Computed values

Q: What does r2SCAN+rVV10 give for Sr$_2$ZnBiAs [P2$_1$/m] (at 300 K)?
A: The median group velocity v$_g$ of the heat carriers in the most thermally resistive direction is 1.1 km s⁻¹ and the median lifetime of the phonons responsible for heat conduction along the hardest heat-flow direction is 13 ps.

Task: estimate the r2SCAN+rVV10 result for Mn2Ga2S5 [P-3m1] (at 300 K).
Answer: median group velocity v$_g$ of the heat carriers in the most thermally resistive direction 1.4 km s⁻¹ and median lifetime of the phonons responsible for heat conduction along the hardest heat-flow direction 82 ps